Computed values

We ran PBEsol ΔSCF on HSE06 geometries on a Zr atom (bonded to 6 O at 2.00 to 2.40 Å and 1 Al at 3.20 Å; 2.0 Å from the defect's centre; 0.4 Å into the amorphous ZrO2 from the interface) at an O vacancy (charge +1; spin moment 1 μB; 0.5 Å into the amorphous Al2O3 from the interface) in a stack of amorphous Al2O3 with an amorphous ZrO2 overlayer (remark: atoms' shifts narrowly missed their lab check; one small model of the interface) and found that its initial-state part of the Zr 3d shift (relative to the mean line inside the amorphous ZrO2 without the defect) is 0.46 eV and its final-state (screening) part of the Zr 3d shift (relative to the mean line inside the amorphous ZrO2 without the defect) is -0.30 eV.